Calculated properties

Task: estimate the HISS result for near-interface oxygen vacancy in a-La2O3/a-SiO2 (1.8 Å into the a-La2O3 from interface 1) (remark: one site in one model; the glass itself may hold the carrier; the defect moves or rebonds away from this site; a lower structure may be missing; the same calculation in HSE06 missed its lab check).
Answer: ε(+2/0) − E_VBM, a-La2O3 4.88 eV